First-principles data

Crystal	Functional	Remark	Enthalpy of reaction at 298 K [eV]
the reaction Cu(P(CH3)3)Cp(g) + 1/2 CH3CH(CH3)OH(g) → Cu(s) + CpH(g) + P(CH3)3(g) + 1/2 CH3C(CH3)O(g)	ωB97M(2) with measured sublimation enthalpies	the same calculation in ωB97M-V missed its lab check	0.59